r2SCAN run on monoclinic HfO2 (P21/c), Ca on Hf's site next to Y on Hf's site (remark: the host may rearrange around Ca_Hf–Y_Hf(-1); the host may rearrange around Ca_Hf(0)) finished: binding energy for (Ca_Hf–Y_Hf)^{1-} from Ca_Hf^{0} + Y_Hf^{1-} (isolated defects minus complex) = 0.50 eV